| Formula | Space group | System | Theory | Remark | Result |
|---|---|---|---|---|---|
| SiCl3⁺ + O2CH dissociation channel of isolated SiCl3(O2CH)⁺ | - | - | ωB97M-V//ωB97X-D3(BJ) | not checked against measurements | ΔE of dissociation at 0 K 2.29 eV |
| gaseous HfCpF | - | name: (cyclopentadienyl)fluorohafnium | r2SCAN-D4//ωB97X-D3(BJ) | not checked against measurements; not a one-electron transition, so may not be a spectrum's first strong band | IP_vert 6.86 eV |
| AbA/CaC/AbA-stacked 3-layer WSe2 | - | sites lettered from the bottom, anions in capitals | r2SCAN+rVV10 | - | lattice parameter fixed to that of the isolated monolayer 3.303 Å; electrostatic potential difference (vacuum above minus vacuum below) 0.0 mV; out-of-plane 2D polarisation (positive upwards) 0.000 pC/m |
| 4H-SiC | - | interstitial rhodium, in its lowest form at each charge | HSE06 | not checked against measurements | minimum principal component of the elastic dipole tensor, charge state -1, Fermi level at the valence band maximum (positive for expansion) 22.7 eV; intermediate principal value of the elastic dipole tensor (positive = expansive) for charge state -1, Fermi level at the VBM 22.7 eV; elastic dipole tensor, max. principal value (q = -1, EF at VBM, > 0 for expansion) 27.4 eV |
| a-SiO2 with 4.1 OH/nm² | - | reaction O-H* + HfCl4 → O-HfCl3* + HCl (first ligand exchange), 1.45 nm² cell | r2SCAN+rVV10 | one patch of a glass that a learned potential made; the reference surface relaxed to a lower form | net Bader charge of the reacting Hf atom at the saddle point 2.55 e; net Bader charge of the reacting Cl atom at the saddle point -0.51 e |
| fluorine-doped silicate glass (SiOF) with 7 at% F (Si36F8O68 supercell) | - | one Cl2 molecule, at one cell's lowest site, centred 2.92 Å from the nearest atom of the undisturbed glass, closest contact Cl to O 3.16 Å | rev-vdW-DF2 on r2SCAN+rVV10 geometries | not checked against measurements; the glass is a bond-switching model | incorporation energy relative to the isolated gas species (negative if bound) -0.47 eV |
| BAs | F-43m | in tension along [110], other stresses relaxed | r2SCAN | - | minimum B–As distance at maximum stress among atoms that are neighbors in the unstrained crystal 2.05 Å; d_max(B–As) at peak stress over pairs that are neighbors at zero strain 2.37 Å |
| reaction [ZrF4(H2O)4] + F⁻ ⇌ [ZrF5(H2O)]⁻ + 3 H2O in aqueous solution | - | - | DLPNO-CCSD(T)/CBS//B3LYP-D4 plus ωB97M-V/SMD solvation with no outer waters | the same calculation in ωB97M-V/SMD missed its lab check; the method's mean absolute error on like measurements is 9.5 log units | log K for binding at 25 °C 25.1 |
| Mo | Im-3m | under a constant hydrostatic pressure of 4 GPa, in tension along [100], other stresses relaxed, stress and strain counted from the hydrostatic state | r2SCAN | - | volume change at 1% tensile strain 0.5 %; volume change at 2.5% tensile strain 1.2 %; volume change at 5% tensile strain 2.5 %; volume change at 7.5% tensile strain 3.6 %; volume change at 10% tensile strain 4.6 %; volume change at 12.5% tensile strain 5.3 % |
| wurtzite Al0.75Sc0.25N doped with Ge (12.5% of cation sites), charge-compensated by cation vacancies (4.17% of cation sites) | - | stress-free, one quasi-random Al28Sc12Ge6N48 cell | LDA | the same calculation in r2SCAN+rVV10 missed its lab check | electromechanical coupling coefficient k_t² 15.8 % |
| excess Ru atom in non-crystalline Zr2Al2O7 | - | charge 0, mean over cells | PBEsol on r2SCAN geometries | not checked against measurements; a learned potential made the glass | Em (10 Å, from lowest-energy site) 2.71 eV |
| gaseous NiI2⁺ | - | doublet, rearranged, cation of: nickel diiodide | ωB97X-D3(BJ) | the ion may have a lower form | Hirshfeld charge q(Ni) 0.37 e; Hirshfeld charge q(I) per atom 0.31 e; Hirshfeld atomic spin population of nickel 0.92; unpaired spin population on each iodine from Hirshfeld analysis 0.04 |
| the gas-phase reaction cyclo[CH(CH3)CH2CH2CH2CH2CH2] → cyclo[CH(CH3)CH2CH2CH2CHCH] + H2 | - | - | ωB97M-V//PBE0-D3(BJ) | not checked against measurements | ΔH_rxn at 298 K 125.6 kJ mol⁻¹ |
| uncovered (111) face of iridium | - | C atom (bonded to 2 H and 2 C; one of 2 alike) of intact adsorbed Ru(EtCp)2, coverage 0.98 per nm² | r2SCAN ΔSCF on r2SCAN+rVV10 geometries | not checked against measurements; partly dissociated, with a bond stretched by over 18%; at best metastable, as a reacted form is lower | initial-state part of the C 1s shift (relative to C bonded to 2 H and 2 C in gaseous Ru(EtCp)2, after adding the adsorbate-free surface's work function) 2.01 eV |
| alpha-Al2O3 | - | chlorine–hydrogen defect pair (Cl_{O}–H_{i}), charge +1, spin 1/2, about C1 symmetry, nucleus: H with 2 Al at 1.83 to 1.93 Å and 6 O at 2.00 to 2.09 Å, part of the defect and with the most spin | PBEsol on HSE06 geometries | this charge is never the stable one | ¹H isotropic hyperfine coupling constant 1250 MHz; electron–nuclear dipolar coupling A_dip of ¹H (A∥ = A_iso + 2A_dip) 9.35 MHz; Voronoi spin population of the atom 0.594 electrons |
| PtBaP | P213 | r2SCAN structure | r2SCAN + Boltzmann transport with a constant mean free path | not checked against measurements | transverse Lorentz-force magnetoresistance Δρ/ρ (mean over three axes, B × MFP = 100 T nm) 2.3 %; transverse Lorentz-force magnetoresistance Δρ/ρ (mean over three axes, B × MFP = 1000 T nm) 140 %; longitudinal orbital magnetoresistance Δρ/ρ at Bℓ = 100 T nm, averaged over three axes 0.50 %; longitudinal orbital magnetoresistance Δρ/ρ at Bℓ = 1000 T nm, averaged over three axes 6.9 % |
| amorphous HfO2 with 6.7 OH per nm² | - | reaction [I]* + Hf(NMe2)4 → NMe2* + [I]Hf(NMe2)3 (Hf(NMe2)4 = tetrakis(dimethylamido)hafnium) at a full inhibitor layer of iodoethane (bound by EtI → C2H5* + I*; 1.7 per nm²), less one molecule per cell,, 1.19 nm² cell | r2SCAN+rVV10 | not checked against measurements; one patch of a glass that a learned potential made; other bonds change too; the separated products may be too high | reaction energy from the separated reactants to the separated products -0.69 eV |
| CHC(CF2)O* → CHC(CF)O* + F* on Cu(111) | - | - | harmonic transition-state theory on rev-vdW-DF2 | this method missed its lab check on barriers | 200 °C forward rate constant, log10(k/s⁻¹) 7.7; 300 °C forward rate constant, log10(k/s⁻¹) 8.6; 400 °C forward rate constant, log10(k/s⁻¹) 9.3; log10 of the reverse rate constant in s⁻¹ at 300 °C, per site at unit coverages 7.5 |
| bare Ru(0001) versus amorphous SiO2 with 4.1 OH per nm² | - | initial uptake of dicarbonyl(cyclopentadienyl)(ethyl)ruthenium with no inhibitor, precursor at 10 Pa | transition-state theory on r2SCAN+rVV10 (no better than guessing on published processes) | this method missed its lab check on sticking probabilities; first steps on ideal surfaces, not a film's selectivity; one patch of a glass that a learned potential made; the slab has a lower form; this approach missed its lab check on selectivity; uptake on Ru(0001) may be too high; uptake on SiO2 is rough | log10 of the Ru(0001)/SiO2 uptake rate ratio at 150 °C 6.3; log10 of the Ru(0001)/SiO2 uptake rate ratio at 250 °C 6.1; log10 of the Ru(0001)/SiO2 uptake rate ratio at 350 °C 5.9 |
| gas-phase ion-pair dissociation e⁻ + HNO → NO⁺ + H⁻ + e⁻ | - | - | B2GP-PLYP-D3(BJ)//ωB97X-D3(BJ) | not checked against measurements | thermochemical onset at 0 K 10.66 eV |
| cubic SrTiO3 | Pm-3m | W on Sr's site | DD-RSH-CAM | this charge state isn't settled | distance between W and its nearest neighbor O in the +4 charge state 1.71 Å; magnitude of the W displacement from its lattice site for defect charge +4 0.77 Å; distance between W and its nearest neighbor O in the +2 charge state 1.97 Å; magnitude of the W displacement from its lattice site for defect charge +2 0.94 Å |
| a 5-atom Rh cluster on Rh(111) | - | unreacted with the surface | PBEsol | the same calculation in r2SCAN+rVV10 missed its lab check; its magnetic state differs between methods | energy of the heaped or upright form less the flat-lying form 0.97 eV |
| GaInZnO4 | R3m | niobium dopant on an indium site, ordered model, charge +2, no free-carrier scattering, 1e20 defects/cm³, averaged over directions | HSE06 (partly with r2SCAN force constants) + T-matrix and Boltzmann transport | the same calculation in r2SCAN missed its lab check on dopants that give free carriers; the defect's scattering is probably a little low; the change in the bonds probably reaches beyond the atoms calculated; the real, disordered material conducts heat much less well | phonon thermal conductivity at 200 K 32.4 W/(m K); phonon thermal conductivity at 400 K 14.9 W/(m K); phonon thermal conductivity at 600 K 9.78 W/(m K) |
| lone silver adatom on suspended monolayer 1H-MoSe2 with one oxygen dopant replacing an Se atom of the upper face | - | - | r2SCAN+rVV10 | this method missed its lab check | depth of the deepest binding site below the free-atom energy (positive if bound) 0.95 eV; relative energy of the permeation transition state (reference: isolated atom) 2.97 eV; ΔE at the most stable site vs. bulk Ag 2.21 eV; relative energy of the pass-through transition state (zero: Ag atom in its bulk) 6.14 eV; relative energy of the deepest site (zero: adatom on pristine sheet) -0.11 eV; energy of the penetration transition state referenced to the adatom on the pristine sheet 3.82 eV |